Computed values

| formula | case | theory | remark | result |
|---|---|---|---|---|
| α-cristobalite SiO2(101) with 4.9 single silanols per nm² | reaction O-ZnMe* + H → O-Zn* + CH4 (ligand's removal by a hydrogen atom; following O-H* + ZnMe2 → O-ZnMe* + CH4; the grafted Zn is bonded to one O of the surface), 1.63 nm² cell | rev-vdW-DF2//r2SCAN+rVV10 | not checked against measurements | reactant adsorption energy (negative if bound) -0.03 eV; E$_{rxn}$ (separated products vs. separated reactants) -1.58 eV; reaction energy ΔE, separated reactants → adsorbed products (before desorption) -1.69 eV; energy of desorption of the gaseous product 0.11 eV |
| germanium (100)-(2×1) surface passivated with one SH and one H per dimer, SH groups in a line on one side of the dimer row | reaction S-H* + Ti(NMe2)4 → S-Ti(NMe2)3* + HNMe2 (first ligand exchange), in-plane supercell area 1.28 nm² | RPBE//r2SCAN+rVV10 | not checked against measurements | reactant adsorption energy (negative if bound) 0.68 eV; E$_{rxn}$ (separated products vs. separated reactants) 0.09 eV; reaction energy ΔE, separated reactants → separated products, at the most favorable site found -0.31 eV; reaction energy ΔE, separated reactants → adsorbed products (before desorption) 0.41 eV; energy of desorption of the gaseous product -0.33 eV |
| hydrogen-passivated Si(100)-2×1 surface with one hydrogen atom on each dimer atom | etch step (*Si)2(*SiH)SiH + H(g) → (*Si)2SiH2 + *SiH (H• breaking the Si-Si dimer bond; doped with P; P in place of a subsurface Si, two bonds from the site), A$_{cell}$ = 1.18 nm² | RPBE//r2SCAN+rVV10 | not checked against measurements; a state is metallic, and so sensitive to the k-mesh; the radical is already chemically bound | E$_{ads}$ of the reactant (negative if bound) -1.29 eV |